First-principles data

compound; symmetry; theory; remark; top optical phonon [cm⁻¹]
LiLa2AgO2S2; P-4m2, tetragonal; GGA-PBEsol; without LO-TO splitting; 472
Ca2RhZnO6; C2/m, monoclinic; PET-OMat-S (machine-learned potential); without LO-TO splitting; 649
AgIrS2; P-3m1; LDA; "doubtful: it relaxed to a cell whose proportions differ from the given one's by over 8%; without LO-TO splitting"; 326
Ca2Ag2STeF2; P4mm, tetragonal; rev-vdW-DF2; without LO-TO splitting; 311
AgCa2GaTe4; I-42m, tetragonal; MACE-MPA-0 (machine-learned potential); without LO-TO splitting; 179
MoIr5; Cmmm, orthorhombic; PET-OMat-S (machine-learned potential); without LO-TO splitting; 227
ScTi2CrO6; R3; SevenNet-0 (machine-learned potential); without LO-TO splitting; 435
MgCdPd4Ga2; P4/mmm, tetragonal; vdW-DF2; without LO-TO splitting; 241
MgZrBi; P4/nmm, tetragonal; SG4; without LO-TO splitting; 238
CsKZn2Bi2; P-3m1; BLYP; without LO-TO splitting; 143
BAl3As2P2; Pm, monoclinic; GFN1-xTB (tight binding); without LO-TO splitting; 561
In3Al2Sb3P2; C2/m, monoclinic; PET-MAD-S 1.6 (machine-learned potential); without LO-TO splitting; 290